First-principles data

We ran LDA + Landauer transport on Ti at the Σ5 (001) twist grain boundary in fcc Cu (substituting for Cu, 1.56 solute atoms per nm²) (remark: the same calculation in r2SCAN missed its lab check on pure metals' clean boundaries; what a magnetic solute adds depends strongly on the functional; the functionals differ on the solute's moment; may not be converged; its magnetic state is unsure) and found that its RA_↑ is 0.842 fΩ m² and its spin-resolved specific resistance (spin down) is 0.842 fΩ m².
When the L10 TiAl(101) / 7.2 Cl atoms per nm² / L10 TiAl(101) junction (listed from the bottom up, close-packed rows parallel, the two leads aligned) is calculated with PBEsol + Landauer transport (remark: the same calculation in r2SCAN missed its lab check on sharp joins of pure metals; an idealized interface; its magnetic state is unsure; a lower structure may exist), the RA_↑ is 4.83 fΩ m² and the spin-resolved specific resistance (spin down) is 4.83 fΩ m².
When Co at the Σ3 (111)[1-10] symmetric tilt grain boundary (coherent twin) in fcc Ir (substituting for Ir, 5.21 solute atoms per nm²) is calculated with PBEsol + Landauer transport (remark: the same calculation in r2SCAN missed its lab check on pure metals' clean boundaries; what a magnetic solute adds depends strongly on the functional; may not be converged), the RA_↑ is 0.723 fΩ m² and the spin-resolved specific resistance (spin down) is 0.321 fΩ m².
We ran LDA + Landauer transport on Ru substituting for Al at the Σ5 (210)[001] symmetric tilt grain boundary in CsCl-type RuAl (0.84 solute atoms per nm²) (remark: the same calculation in r2SCAN missed its lab check on pure metals' clean boundaries; what a magnetic solute adds depends strongly on the functional; the functionals differ on the solute's moment; may not be converged; its magnetic state is unsure) and found that its RA_↑ is 3.52 fΩ m² and its spin-resolved specific resistance (spin down) is 3.52 fΩ m².
When Mn at the Σ3 (112)[1-10] symmetric tilt grain boundary in fcc Rh (substituting for Rh, 2.83 solute atoms per nm²) is calculated with PBEsol + Landauer transport (remark: the same calculation in r2SCAN missed its lab check on pure metals' clean boundaries; the solute hardly binds there; the solute's site lies off the boundary plane; what a magnetic solute adds depends strongly on the functional; may not be converged), the RA_↑ is 0.836 fΩ m² and the spin-resolved specific resistance (spin down) is 1.02 fΩ m².